DFT results

| crystal | space group | theory | remark | magnetic moment [μB/atom] |
|---|---|---|---|---|
| hexagonal ScZrSn | P63/mmc, No. 194 | r2SCAN | the magnetic order is undecided | 0.2 |
| orthorhombic SrLa4Ni6In11 | Cmmm, No. 65 | r2SCAN | - | 0.0 |
| Y2Ir9B6 | R-3m | r2SCAN | - | 0.0 |
| orthorhombic AcHf2N3 | Immm, No. 71 | r2SCAN | - | 0.0 |
| MnRhAl2 | I4/mmm | r2SCAN | - | 0.0 |
| cubic ZnSc2S4 | Fd-3m, No. 227 | HSEsol | - | 0.0 |
| Rb2PtS2 | Immm | r2SCAN+rVV10 | - | 0.0 |
| HfTa2N | P4/nmm | r2SCAN | - | 0.0 |
| hexagonal MnTa4S8 | P63/mmc, No. 194 | r2SCAN+rVV10 | - | 0.3 |
| ZnAlON | Pmc21 | r2SCAN | - | 0.0 |
| monoclinic TlAgCd2Se4 | Cm, No. 8 | r2SCAN | - | 0.0 |
| tetragonal Zn2TeS | P-4m2, No. 115 | r2SCAN+rVV10 | - | 0.0 |
| cubic InCr4S8 | F-43m, No. 216 | r2SCAN | - | 0.8 |
| tetragonal HfSiS | P4/nmm, No. 129 | r2SCAN+rVV10 | - | 0.0 |
| orthorhombic C4H7AsO2S2 | P212121, No. 19 | r2SCAN+rVV10 | - | 0.0 |
| monoclinic SiSeS | P21/c, No. 14 | r2SCAN+rVV10 | - | 0.0 |
| trigonal Nb3Mo2Ru | P-3m1, No. 164 | r2SCAN | - | 0.0 |
| monoclinic PtAu2Sn4 | C2/m, No. 12 | r2SCAN+rVV10 | - | 0.0 |
| monoclinic Sn(SeO3)2 (stannic selenite) | P21/c, No. 14 | r2SCAN | - | 0.0 |
| monoclinic Tl2Sb3Te6 | C2/m, No. 12 | r2SCAN+rVV10 | - | 0.0 |
| monoclinic Cs5Bi2Sb2 | C2/m, No. 12 | r2SCAN+rVV10 | - | 0.0 |
| hexagonal BaCu | P63/mmc, No. 194 | vdW-DF3-opt2 | - | 0.0 |
| tetragonal MgTaIr2 | I4/mmm, No. 139 | r2SCAN | - | 0.0 |
| rhombohedral SmZnPO | R-3m, No. 166 | r2SCAN | 4f moments left out | 0.0 |
| orthorhombic Ca7Tl2AlO2 | Amm2, No. 38 | vdW-DF-cx | - | 0.0 |
| LiAsF6·3H2O | P63mc | r2SCAN+rVV10 | - | 0.0 |
| Sm(OH)3 | P63/m | r2SCAN+rVV10 | 4f moments left out | 0.0 |
| rhombohedral InGeS | R-3m, No. 166 | vdW-DF3-opt2 | - | 0.0 |
| InSbSe | Pnma | r2SCAN | - | 0.0 |
| Cu2NiO2 | C2/c | r2SCAN | - | 0.0 |
| orthorhombic Co2NiGe2 | Pmma, No. 51 | revTPSS | the magnetic order is undecided | 0.1 |
| Ba2CuScO4 | P4/mmm | r2SCAN | - | 0.0 |